First-principles data

With GGA-PBEsol, we obtain for the (11-20) surface plane of CSi (P6₃/mmc, #194) (4.3 Å film) a surface energy of 3.33 J/m2. In experiments on CSi (hexagonal, P63mc), the mean surface energy is 3 J/m². Calculations on a film, in (010) orientation, of AlIn₃N₆Sc₂ (about 10 Å thick (on the ordered crystal's own axes)) with GGA-PBEsol yield a lattice constant a of 5.490 Å, a lattice constant b of 5.549 Å, a mean distance to the nearest neighbour of 2.120 Å and a height between the outermost atoms of 7.908 Å. Calculations on a free-standing 2D crystal of Bi₃SbTe₆ (Cm, #8) (2 layers) with PBE+D3(BJ) (remark: doubtful) yield an electron affinity of 4.36 eV. With GGA-PBEsol, we obtain for the (010) surface plane of ordered Hf₀.₅Zr₀.₅In (P2₁/m, #11) (6.1 Å film) a surface energy of 1.48 J/m2. With GGA-PBE, we obtain for a neutral gallium-site vacancy (V(Ga)) (site 2 of 3) in ordered Ga₁.₅Al₀.₅O₃ (R3, #146) (40-atom cell) a net spin moment of the cell of 3 μB and a largest spin moment on one atom of 0.495 μB. With rev-vdW-DF2, we obtain for lead at the bismuth position (Pb(Bi)) (6-fold site) in Bi₂ITe (R-3m, #166) (under -1.6% of biaxial strain in the (0001) plane (on the ordered crystal's own axes), 6.25% Pb) a lattice constant a of 4.349 Å, a lattice constant c of 54.48 Å, a mean distance from the doped site to its 6 nearest neighbours of 3.227 Å and a change in volume per atom of -0.747 %. With GGA-PBE, we obtain for the (11-20) surface plane of C₂MoSi (P6₃mc, #186) (7.8 Å film) a mean distance to the nearest neighbour of 1.894 Å, a distance between the film's outermost nuclei of 6.562 Å and a shortest distance between two atoms of 1.799 Å. Calculations on AsGaIn₂P₂ (Imm2, #44) with LDA (remark: doubtful: the gap is so narrow that the bands may be crossed or inverted) yield a computed band gap of 0.14 eV.